First-principles data

monoclinic VLaBa2O6 (C2/m, no. 12) by GGA-PBEsol (remark: doubtful) -> electron effective mass 0.97 m_e
Pb2SSe (P4/mmm) by PET-OMat-S (machine-learned potential) -> bulk modulus 51 GPa
tetragonal AlZrC2 (P4/mmm, no. 123) by GGA-PBE -> density 5.011 g/cm³, mean distance to the nearest neighbour 2.234 Å, lattice constant a 3.248 Å, lattice constant c 4.468 Å, mean distance from the Al site to its 6 nearest neighbours 2.276 Å
tetragonal La2ZnTiO6 (lanthanum zinc titanate) (P4/mmm, no. 123) by GGA-PBE (remark: doubtful: it includes the strain energy of another functional's geometry) -> formation energy -2.9 eV/atom
orthorhombic Ni3PdPt2Fe2 (Pmm2, no. 25) by EAM (force field) -> lowest optical phonon at the zone centre (negative if imaginary) 92.90 cm⁻¹
trigonal Hg2SSe (P3m1, no. 156), -2.4% (0001) biaxial strain by Stillinger-Weber (force field) -> energy relative to the unstrained cell 9.566 meV/atom, mean in-plane stress, positive in tension -2.465 GPa
CsPbI2Br (P4/mmm) by r²SCAN (remark: doubtful: it includes the strain energy of another functional's geometry) -> formation energy -1.4 eV/atom
CrSiTe3 (chromium silicon tritelluride), sheet, in-plane ε_xx = ε_yy = +3% by LDA -> largest spin moment on one atom 3.589 μB